Calculated properties

1. La in place of Hf at the 180° domain wall on (010) in polar orthorhombic (Pca21) Hf0.5Zr0.5O2, with the tetragonal pattern kept and the polar layers in register, cations ordered in planes that alternate along c, at -1% biaxial strain across the polar axis, charge -1, defect at (0, 0, 0) of the non-polar parent's cell, one defect per 53 Å² of wall, wall moving with oxygen staying in its cation tetrahedron: r²SCAN+rVV10 (remark: not checked against measurements) energy barrier for moving the defect-free domain wall over the same wall area 0.097 eV